Simulation summary

rev-vdW-DF2 run on bare Mo(110), band of the C-H stretch of CH2 bonded to three Mo (the lower in wavenumber of 2 such; one mode per cell) at the reacting site after the step Me* → CH2* + H* (earlier: Me is adsorbed alone), 1.1 nm² cell (remark: the product may have lower forms) finished: mean bond distance of the stretching bonds = 1.159 Å
r2SCAN+rVV10 run on low-cristobalite SiO2 (101) facet terminated by single silanols at 4.9/nm², P atom (in C4H12N2P; bonded to 2 N, and to O of the surface) of the adsorbed product of the step O-H* + P(NMe2)3 → O-P(NMe2)2* + HNMe2, at a coverage of 0.61/nm² (remark: the product may have lower forms) finished: minimum bond distance r_min(P–N) = 1.67 Å, d_max(P–N) = 1.72 Å, P–O(surf) bond length = 1.63 Å, height h above the top non-H atom of the adsorbate-free slab = 1.0 Å
r2SCAN+rVV10 run on hydroxylated monoclinic ZrO2(001), with 7.5 bridging OH per nm², surface O atom (bonded to 2 Zr, and to Si of the adsorbate; accepting an H bond from O; 0.1 Å below the adsorbate-free surface's top heavy atom) beside reacted SiMe3Cl (split into C3H9Si (on O) and Cl (on Zr)), coverage 0.93 per nm² (remark: other products may be lower) finished: minimum bond distance r_min(O–Zr) = 2.11 Å, d_max(O–Zr) = 2.25 Å, O(surface)-Si(adsorbate) bond distance = 1.70 Å, H···A hydrogen-bond length (accepted from O) = 2.29 Å
r2SCAN+rVV10 run on a shorted capacitor of wurtzite GaN (0001) between V(110) electrodes, 8 cation planes thick, bcc V strained to fit the film, single domain (remark: the same calculation in HSE06 missed its lab check; an interface reacted; a band edge is near the Fermi level in r2SCAN+rVV10, so carriers may spill into the film; in GaN, electron barriers came out too high and hole barriers too low) finished: electron Schottky barrier height with polarization pointing away from the interface = 0.01 eV, Φn (P pointing toward the interface) = 1.20 eV, hole Schottky barrier height with polarization pointing away from the interface = 2.28 eV, p-type Schottky barrier with polarisation pointing towards the interface = 1.09 eV